Computed values

[r²SCAN-D4//ωB97X-D3(BJ)] gaseous NbCl, name: niobium monochloride (remark: not checked against measurements; a ground state's spin is unsure): adiabatic EA = 1.16 eV, vertical electron detachment energy of the anion = 1.31 eV